First-principles data

amorphous In-Ga-Zn oxide (In:Ga:Zn = 3:2:1), O atom (bonded to 2 In and 1 Ga; to 2 In and 2 Ga without the defect; 2.15 Å from the defect) at an O vacancy (charge +2; the missing O was bonded to 1 In and 2 Ga; nearest metals In at 2.2 Å, Ga at 2.4 Å, Ga at 3.2 Å, In at 3.7 Å and Ga at 3.8 Å) by DFT (r2SCAN) (remark: not checked against measurements; a learned potential made the glass; without the cell's charged background, about 0.2 eV higher per unit of positive charge; with the core hole its sign may differ) => initial-state O 1s core-level binding energy shift relative to the O average in the defect-free film 0.65 eV, O 1s BE shift (initial state only, same atom, defective minus pristine) 0.40 eV
am-Ga2O3, O atom (neighbours Ga at 1.80 Å (which has 4 O), Ga at 1.84 Å (4 O), Ga at 2.10 Å (5 O); 2.5 Å from the defect) at an O vacancy (charge 0; the missing O was bonded to 4 Ga; nearest metals Ga at 1.2 Å, Ga at 1.7 Å, Ga at 2.2 Å, Ga at 2.5 Å and Ga at 3.5 Å) by DFT (r2SCAN) (remark: not checked against measurements; a learned potential made the glass; with the core hole its sign may differ) => initial-state O 1s core-level binding energy shift relative to the O average in the defect-free film -0.05 eV, O 1s BE shift (initial state only, same atom, defective minus pristine) 0.48 eV
amorphous oxide with a metal composition of In:Ga:Zn = 3:1:1, O atom (bonded to 2 In and 2 Zn; 2.97 Å from the defect) at an O vacancy (charge +2; the missing O was bonded to 3 In; nearest metals In at 2.4 Å, In at 2.5 Å, In at 3.0 Å, Zn at 3.1 Å and In at 3.2 Å) by DFT (r2SCAN) (remark: not checked against measurements; a learned potential made the glass; without the cell's charged background, about 0.2 eV higher per unit of positive charge; with the core hole its sign may differ) => initial-state O 1s core-level binding energy shift relative to the O average in the defect-free film 0.20 eV, O 1s BE shift (initial state only, same atom, defective minus pristine) 0.26 eV
amorphous ternary oxide containing indium and gallium in a mole ratio of 1 to 1, O atom (bonded to 2 In and 1 Ga; 3.20 Å from the defect) at an O vacancy (charge 0; the missing O was bonded to 3 In and 1 Ga; nearest metals In at 1.6 Å, In at 2.0 Å, Ga at 2.4 Å, In at 2.4 Å and In at 3.7 Å) by DFT (r2SCAN) (remark: not checked against measurements; a learned potential made the glass; with the core hole its sign may differ) => initial-state O 1s core-level binding energy shift relative to the O average in the defect-free film 0.20 eV, O 1s BE shift (initial state only, same atom, defective minus pristine) 0.01 eV
amorphous ternary oxide containing gallium and zinc in a mole ratio of 2 to 1, O atom (bonded to 2 Ga and 1 Zn; 2.12 Å from the defect) at interstitial H (charge +1; as a hydroxyl; nearest metals Zn at 2.4 Å, Ga at 2.4 Å, Ga at 2.5 Å, Zn at 2.6 Å and Ga at 2.7 Å) by DFT (r2SCAN) (remark: not checked against measurements; a learned potential made the glass; without the cell's charged background, about 0.2 eV higher per unit of positive charge; with the core hole its sign may differ) => initial-state O 1s core-level binding energy shift relative to the O average in the defect-free film 0.17 eV, O 1s BE shift (initial state only, same atom, defective minus pristine) 0.14 eV
amorphous ternary oxide containing indium and gallium in a mole ratio of 2 to 1, O atom (bonded to 2 In and 1 Ga; 3.27 Å from the defect) (the higher in shift of 2 such) at an O vacancy holding one H (charge -1; as H on metal; the missing O was bonded to 1 In and 2 Ga; nearest metals In at 1.7 Å, Ga at 1.9 Å, Ga at 2.4 Å, In at 3.2 Å and Ga at 3.4 Å) by DFT (r2SCAN) (remark: not checked against measurements; a learned potential made the glass; it may ionize in a larger cell; metals trap two of the electrons, and in HSE06 such forms are almost never as stable as charge +1; without the cell's charged background, about 0.2 eV higher per unit of positive charge; with the core hole its sign may differ) => initial-state O 1s core-level binding energy shift relative to the O average in the defect-free film -0.10 eV, O 1s BE shift (initial state only, same atom, defective minus pristine) -0.28 eV
amorphous oxide with a metal composition of In:Ga:Zn = 2:3:1, O atom (bonded to 3 Ga; 2.72 Å from the defect) at interstitial H (charge +1; as a hydroxyl; nearest metals Ga at 2.3 Å, Ga at 2.5 Å, Ga at 2.5 Å, Ga at 2.9 Å and Zn at 3.0 Å) by DFT (r2SCAN) (remark: not checked against measurements; a learned potential made the glass; includes a lasting rearrangement of the glass; without the cell's charged background, about 0.2 eV higher per unit of positive charge; with the core hole its sign may differ) => initial-state O 1s core-level binding energy shift relative to the O average in the defect-free film 0.21 eV, O 1s BE shift (initial state only, same atom, defective minus pristine) 0.19 eV
amorphous ternary oxide containing gallium and zinc in a mole ratio of 5 to 1, O atom (bonded to 3 Ga; 2.25 Å from the defect) at interstitial H (charge -1; as a hydroxyl; nearest metals Ga at 2.4 Å, Ga at 2.5 Å, Ga at 2.8 Å, Ga at 3.0 Å and Ga at 3.2 Å) by DFT (r2SCAN) (remark: not checked against measurements; a learned potential made the glass; metals trap two of the electrons; includes a lasting rearrangement of the glass; without the cell's charged background, about 0.2 eV higher per unit of positive charge; with the core hole its sign may differ) => initial-state O 1s core-level binding energy shift relative to the O average in the defect-free film -0.76 eV, O 1s BE shift (initial state only, same atom, defective minus pristine) -0.25 eV
amorphous ternary oxide containing indium and zinc in a mole ratio of 1 to 2, O atom (bonded to 2 In and 1 Zn; 3.15 Å from the defect) at an O vacancy holding one H (charge +1; as H on metal; the missing O was bonded to 4 Zn; nearest metals Zn at 1.9 Å, Zn at 1.9 Å, Zn at 2.4 Å, Zn at 3.1 Å and Zn at 3.2 Å) by DFT (r2SCAN) (remark: not checked against measurements; a learned potential made the glass; without the cell's charged background, about 0.2 eV higher per unit of positive charge; with the core hole its sign may differ) => initial-state O 1s core-level binding energy shift relative to the O average in the defect-free film 0.07 eV, O 1s BE shift (initial state only, same atom, defective minus pristine) 0.16 eV
amorphous ternary oxide containing indium and zinc in a mole ratio of 5 to 1, O atom (bonded to 4 In; 2.55 Å from the defect) at interstitial H (charge -1; as H on metal; nearest metals In at 1.8 Å, In at 2.1 Å, In at 2.8 Å, In at 3.1 Å and In at 3.2 Å) by DFT (r2SCAN) (remark: not checked against measurements; a learned potential made the glass; usually not the lowest form at this charge; without the cell's charged background, about 0.2 eV higher per unit of positive charge; with the core hole its sign may differ) => initial-state O 1s core-level binding energy shift relative to the O average in the defect-free film 0.12 eV, O 1s BE shift (initial state only, same atom, defective minus pristine) -0.36 eV
amorphous oxide with a metal composition of In:Ga:Zn = 5:1:6, O atom (bonded to 1 In and 3 Zn; 2.96 Å from the defect) at an O vacancy (charge 0; the missing O was bonded to 2 In and 2 Zn; nearest metals In at 1.6 Å, In at 1.9 Å, Zn at 2.3 Å, Zn at 2.7 Å and Zn at 2.9 Å) by DFT (r2SCAN) (remark: not checked against measurements; a learned potential made the glass; with the core hole its sign may differ) => initial-state O 1s core-level binding energy shift relative to the O average in the defect-free film -0.20 eV, O 1s BE shift (initial state only, same atom, defective minus pristine) -0.19 eV
amorphous Ga-Zn oxide (Ga:Zn = 1:1), O atom (bonded to 3 Ga; 3.00 Å from the defect) at an O vacancy (charge 0; the missing O was bonded to 2 Ga and 1 Zn; nearest metals Ga at 1.5 Å, Ga at 1.6 Å, Zn at 2.3 Å, Zn at 3.3 Å and Ga at 3.6 Å) by DFT (r2SCAN) (remark: not checked against measurements; a learned potential made the glass; with the core hole its sign may differ) => initial-state O 1s core-level binding energy shift relative to the O average in the defect-free film 0.34 eV, O 1s BE shift (initial state only, same atom, defective minus pristine) -0.29 eV
amorphous oxide with a metal composition of In:Ga:Zn = 2:1:3, O atom (bonded to 4 Zn; 2.94 Å from the defect) at interstitial H (charge -1; as H on metal; nearest metals Zn at 1.7 Å, Zn at 1.9 Å, Zn at 2.5 Å, Zn at 2.8 Å and Zn at 3.1 Å) by DFT (r2SCAN) (remark: not checked against measurements; a learned potential made the glass; usually not the lowest form at this charge; includes a lasting rearrangement of the glass; without the cell's charged background, about 0.2 eV higher per unit of positive charge; with the core hole its sign may differ) => initial-state O 1s core-level binding energy shift relative to the O average in the defect-free film -0.05 eV, O 1s BE shift (initial state only, same atom, defective minus pristine) -0.09 eV
amorphous ternary oxide containing gallium and zinc in a mole ratio of 1 to 5, O atom (bonded to 1 Ga and 3 Zn; 3.36 Å from the defect) at an O vacancy with one H 2.3 Å away (charge -1; as H on metal; the missing O was bonded to 1 Ga and 3 Zn; the metals nearest to the vacant site are Zn at 1.3 Å, Ga at 1.5 Å, Zn at 2.0 Å, Zn at 2.4 Å and Zn at 3.5 Å) by DFT (r2SCAN) (remark: not checked against measurements; a learned potential made the glass; metals trap two of the electrons, and in HSE06 such forms are almost never as stable as charge +1; without the cell's charged background, about 0.2 eV higher per unit of positive charge; with the core hole its sign may differ) => initial-state O 1s core-level binding energy shift relative to the O average in the defect-free film 0.52 eV, O 1s BE shift (initial state only, same atom, defective minus pristine) 0.04 eV
amorphous ternary oxide containing indium and gallium in a mole ratio of 1 to 2, O atom (bonded to 1 In and 2 Ga; 2.95 Å from the defect) at an O vacancy (charge +2; the missing O was bonded to 2 Ga; nearest metals Ga at 1.9 Å, Ga at 2.7 Å, Ga at 2.8 Å, In at 2.8 Å and Ga at 3.1 Å) by DFT (r2SCAN) (remark: not checked against measurements; a learned potential made the glass; without the cell's charged background, about 0.2 eV higher per unit of positive charge; with the core hole its sign may differ) => initial-state O 1s core-level binding energy shift relative to the O average in the defect-free film 0.00 eV, O 1s BE shift (initial state only, same atom, defective minus pristine) -0.20 eV
amorphous ternary oxide containing indium and zinc in a mole ratio of 1 to 5, O atom (bonded to 4 Zn; 3.70 Å from the defect) at interstitial H (charge -1; as a hydroxyl; nearest metals Zn at 2.5 Å, Zn at 2.6 Å, Zn at 2.6 Å, Zn at 2.7 Å and In at 2.7 Å) by DFT (r2SCAN) (remark: not checked against measurements; a learned potential made the glass; it may ionize in a larger cell; metals trap two of the electrons, and in HSE06 such forms are almost never as stable as charge +1; includes a lasting rearrangement of the glass; without the cell's charged background, about 0.2 eV higher per unit of positive charge; with the core hole its sign may differ) => initial-state O 1s core-level binding energy shift relative to the O average in the defect-free film -0.26 eV, O 1s BE shift (initial state only, same atom, defective minus pristine) 0.08 eV
amorphous oxide with a metal composition of In:Ga:Zn = 2:1:2, O atom (bonded to 1 In and 2 Ga; 3.85 Å from the defect) at interstitial H (charge +1; as a hydroxyl; nearest metals Zn at 2.4 Å, In at 2.7 Å, In at 2.7 Å, In at 2.8 Å and Zn at 2.9 Å) by DFT (r2SCAN) (remark: not checked against measurements; a learned potential made the glass; without the cell's charged background, about 0.2 eV higher per unit of positive charge; with the core hole its sign may differ) => initial-state O 1s core-level binding energy shift relative to the O average in the defect-free film 0.06 eV, O 1s BE shift (initial state only, same atom, defective minus pristine) -0.06 eV
amorphous In-Ga-Zn oxide (In:Ga:Zn = 1:3:2), O atom (bonded to 2 In and 2 Ga; 3.18 Å from the defect) at an O vacancy holding one H (charge +1; as H on metal; the missing O was bonded to 2 Ga and 1 Zn; nearest metals Ga at 1.8 Å, Ga at 1.9 Å, Zn at 2.2 Å, Ga at 2.9 Å and Zn at 3.4 Å) by DFT (r2SCAN) (remark: not checked against measurements; a learned potential made the glass; without the cell's charged background, about 0.2 eV higher per unit of positive charge; with the core hole its sign may differ) => initial-state O 1s core-level binding energy shift relative to the O average in the defect-free film 0.50 eV, O 1s BE shift (initial state only, same atom, defective minus pristine) 0.11 eV
amorphous ternary oxide containing gallium and zinc in a mole ratio of 1 to 2, O atom (bonded to 2 Ga and 1 Zn; 2.98 Å from the defect) at an O vacancy (charge 0; the missing O was bonded to 3 Ga and 1 Zn; nearest metals Ga at 1.6 Å, Ga at 1.7 Å, Ga at 2.1 Å, Zn at 2.4 Å and Ga at 3.1 Å) by DFT (r2SCAN) (remark: not checked against measurements; a learned potential made the glass; with the core hole its sign may differ) => initial-state O 1s core-level binding energy shift relative to the O average in the defect-free film -0.04 eV, O 1s BE shift (initial state only, same atom, defective minus pristine) -0.19 eV
amorphous In-Zn oxide (In:Zn = 2:1), O atom (bonded to 3 In and 1 Zn; 1.74 Å from the defect) at two interstitial H from a split H2 (charge 0; as one H on metal and a hydroxyl; the metals nearest to either H are Zn at 1.6 Å, Zn at 1.7 Å, In at 2.6 Å, Zn at 2.6 Å and In at 2.6 Å) by DFT (r2SCAN) (remark: not checked against measurements; a learned potential made the glass; with the core hole its sign may differ) => initial-state O 1s core-level binding energy shift relative to the O average in the defect-free film -0.30 eV, O 1s BE shift (initial state only, same atom, defective minus pristine) 0.00 eV
amorphous ternary oxide containing indium and zinc in a mole ratio of 1 to 1, O atom (bonded to 3 In and 1 Zn; 3.03 Å from the defect) at an O vacancy holding one H (charge -1; as H on metal; the missing O was bonded to 1 In and 2 Zn; nearest metals Zn at 1.7 Å, In at 1.9 Å, Zn at 2.0 Å, Zn at 3.1 Å and Zn at 3.4 Å) by DFT (r2SCAN) (remark: not checked against measurements; a learned potential made the glass; it may ionize in a larger cell; metals trap two of the electrons, and in HSE06 such forms are almost never as stable as charge +1; without the cell's charged background, about 0.2 eV higher per unit of positive charge; with the core hole its sign may differ) => initial-state O 1s core-level binding energy shift relative to the O average in the defect-free film -0.17 eV, O 1s BE shift (initial state only, same atom, defective minus pristine) -0.09 eV
amorphous oxide with a metal composition of In:Ga:Zn = 1:4:1, O atom (bonded to 1 In and 2 Ga; to 1 In and 3 Ga without the defect; 3.07 Å from the defect) at an O vacancy holding one H (charge -1; as H on metal; the missing O was bonded to 1 In, 1 Ga and 1 Zn; nearest metals Ga at 1.7 Å, In at 2.0 Å, Zn at 2.2 Å, Ga at 3.2 Å and Ga at 3.7 Å) by DFT (r2SCAN) (remark: not checked against measurements; a learned potential made the glass; metals trap two of the electrons, and in HSE06 such forms are almost never as stable as charge +1; without the cell's charged background, about 0.2 eV higher per unit of positive charge; with the core hole its sign may differ) => initial-state O 1s core-level binding energy shift relative to the O average in the defect-free film 0.44 eV, O 1s BE shift (initial state only, same atom, defective minus pristine) 0.25 eV
amorphous ternary oxide containing indium and gallium in a mole ratio of 1 to 5, O atom (bonded to 3 Ga; 3.17 Å from the defect) at interstitial H (charge -1; as a hydroxyl; nearest metals Ga at 2.4 Å, In at 2.6 Å, Ga at 2.7 Å, Ga at 2.9 Å and Ga at 2.9 Å) by DFT (r2SCAN) (remark: not checked against measurements; a learned potential made the glass; metals trap two of the electrons, and in HSE06 such forms are almost never as stable as charge +1; without the cell's charged background, about 0.2 eV higher per unit of positive charge; with the core hole its sign may differ) => initial-state O 1s core-level binding energy shift relative to the O average in the defect-free film 0.26 eV, O 1s BE shift (initial state only, same atom, defective minus pristine) -0.15 eV
amorphous In-Ga-Zn oxide (In:Ga:Zn = 2:1:1), O atom (bonded to 2 In, 1 Ga and 1 Zn; 2.74 Å from the defect) at an O vacancy holding one H (charge +1; as H on metal; the missing O was bonded to 1 In and 2 Ga; nearest metals Ga at 1.7 Å, Ga at 2.2 Å, In at 2.3 Å, In at 3.0 Å and Zn at 3.4 Å) by DFT (r2SCAN) (remark: not checked against measurements; a learned potential made the glass; without the cell's charged background, about 0.2 eV higher per unit of positive charge; with the core hole its sign may differ) => initial-state O 1s core-level binding energy shift relative to the O average in the defect-free film 0.55 eV, O 1s BE shift (initial state only, same atom, defective minus pristine) 0.05 eV
amorphous In-Ga-Zn oxide (In:Ga:Zn = 4:1:1), O atom (neighbours In at 2.09 Å (which has 5 O), In at 2.10 Å (5 O), In at 2.13 Å (5 O), In at 2.26 Å (5 O); 2.72 Å from the defect) at an O vacancy (charge 0; the missing O was bonded to 3 In and 2 Zn; nearest metals In at 1.5 Å, In at 2.3 Å, In at 2.4 Å, Zn at 2.4 Å and Zn at 2.5 Å) by DFT (r2SCAN) (remark: not checked against measurements; a learned potential made the glass; with the core hole its sign may differ) => initial-state O 1s core-level binding energy shift relative to the O average in the defect-free film 0.69 eV, O 1s BE shift (initial state only, same atom, defective minus pristine) 0.34 eV
amorphous ternary oxide containing indium and gallium in a mole ratio of 3 to 1, O atom (bonded to 3 In; 3.71 Å from the defect) at interstitial H (charge -1; as H on metal; nearest metals In at 1.8 Å, Ga at 2.1 Å, In at 2.7 Å, In at 2.9 Å and In at 3.3 Å) by DFT (r2SCAN) (remark: not checked against measurements; a learned potential made the glass; usually not the lowest form at this charge; without the cell's charged background, about 0.2 eV higher per unit of positive charge; with the core hole its sign may differ) => initial-state O 1s core-level binding energy shift relative to the O average in the defect-free film -0.46 eV, O 1s BE shift (initial state only, same atom, defective minus pristine) 0.09 eV
amorphous In2O3, O atom (bonded to 4 In; 3.50 Å from the defect) (the higher in shift of 2 such) at an O vacancy (charge +2; the missing O was bonded to 3 In; nearest metals In at 2.2 Å, In at 2.3 Å, In at 2.4 Å, In at 3.1 Å and In at 3.2 Å) by DFT (r2SCAN) (remark: not checked against measurements; a learned potential made the glass; without the cell's charged background, about 0.2 eV higher per unit of positive charge; with the core hole its sign may differ) => initial-state O 1s core-level binding energy shift relative to the O average in the defect-free film 0.12 eV, O 1s BE shift (initial state only, same atom, defective minus pristine) -0.09 eV